Calculated properties

[PET-OMat-S (machine-learned potential)] Sn5Se4Te (Immm): energy of formation = -0.40 eV per atom